First-principles data

tetragonal RhPtAl₂ in P4/mmm, tetragonal
functional: DFT-PBEsol
cell volume per atom: 13.7 A^3/atom

triclinic Ca₉In₄N in P1̄, triclinic, Nᵢ⁰ defect, 28-atom supercell
functional: DFT-PBEsol
electronic DOS in a window of about ±0.4 eV centered on the Fermi energy: 0.611 states/eV per atom

cubic TiRuRhAl in F4̄3m, cubic, (110) surface plane, film thickness 8.5 Å
functional: WC
electron work function: 4.55 eV

tetragonal LaRh₂P₂ in I4/mmm, tetragonal
functional: DFT-PBEsol
incompressibility: 172 GPa

La2RuCo3 in P63/mmc
functional: DFT-PBEsol
electronic DOS in a window of about ±0.4 eV centered on the Fermi energy: 1.360 states/eV per atom
GH: 33.40 GPa
VRH-averaged elastic modulus E: 92.33 GPa
elastic stiffness coefficient c11: 173.2 GPa
elastic stiffness coefficient c12: 91.39 GPa
elastic stiffness coefficient c13: 113.0 GPa

trigonal Rh₂Co in P3̄m1, trigonal
functional: PET-OMat-S (machine-learned potential)
remark: without LO-TO splitting
highest-frequency Γ mode without LO–TO splitting: 258 cm-1

trigonal RhCu₂ in P3̄m1, trigonal, (0001) surface plane, film thickness 18.8 Å
functional: DFT-HSE06
electronic DOS in a window of about ±0.2 eV centered on the Fermi energy: 0.506 states/eV per atom

tetragonal Y₄SiAs₂Se in I4̄m2, tetragonal
functional: DFT-PBEsol
electronic DOS in a window of about ±0.2 eV centered on the Fermi energy: 0.169 states/eV per atom
GH: 51.20 GPa
VRH-averaged elastic modulus E: 126.8 GPa
elastic stiffness coefficient c11: 197.6 GPa
elastic stiffness coefficient c12: 22.39 GPa
elastic stiffness coefficient c13: 22.23 GPa

trigonal LiCrSe₂ in P3̄m1, trigonal, (112̄0) surface plane, film thickness 10.9 Å
functional: LDA+U
electron affinity (EA): 5.38 eV

monoclinic Na₅NpO₆ in C2/m, monoclinic, V_Na⁰ defect (site 2 of 3), 36-atom host supercell, chemical potentials taken from the elemental phases
functional: DFT-PBEsol
energy of formation: 3.85 eV

orthorhombic Sc₂Pt₄AlGe in Amm2, orthorhombic, (010) surface plane, film thickness 5.3 Å
functional: DFT-HSE06
electron work function: 4.07 eV

KCoCl3, (10-10) film, about 12 Å thick (on the ordered crystal's own axes), with Rb for the outermost K
functional: DFT-PBEsol
electronic DOS in a window of about ±0.2 eV centered on the Fermi energy: 0.854 states/eV per atom
spin polarization around the Fermi energy: -94.41 %
largest atomic spin magnetic moment: 2.450 μB

Pb4Se3Te in Imm2, (100) surface, 9.3 Å film
functional: DFT-PBEsol
electron affinity (EA): 3.91 eV

triclinic TiS₂I₂ in P1̄, triclinic, nanosheet, 1-layer
functional: vdW-DF-C09
cleavage energy Ecl: 0.32 J/m²

orthorhombic Y₅Rh₂Pt in Fmmm, orthorhombic, Yᵢ⁰ defect, 32-atom host supercell, chemical potentials taken from the elemental phases
functional: DFT-HSE06
remark: doubtful: it includes the strain energy of another functional's geometry
energy of formation: 2.49 eV

monoclinic Sr₃Cu₄Al₂ in C2/m, monoclinic
functional: DFT-PBEsol
electronic DOS in a window of about ±0.4 eV centered on the Fermi energy: 0.514 states/eV per atom